LAK on r²SCAN geometries predicts that an In atom (neighbours O at 2.09, 2.17, 2.20, 2.23 and 2.56 Å; nearest metal Ga at 2.95 Å; 1.97 Å from the defect) at an O vacancy (charge +1; the missing O was bonded to 2 In and 1 Ga; nearest metals In at 2.0 Å, Ga at 2.0 Å, In at 2.7 Å, Ga at 2.9 Å and Zn at 3.3 Å) in reduced-density amorphous InGaZnO4 (ρ = 5.53 g cm⁻³) (remark: a learned potential made the glass; this form is never the stable one in HSE06) has a net s spin on the atom (in its PAW sphere) of 0.052 electrons, a net p spin on the atom (in its PAW sphere) of 0.062 electrons and a net d spin on the atom (in its PAW sphere) of 0.012 electrons.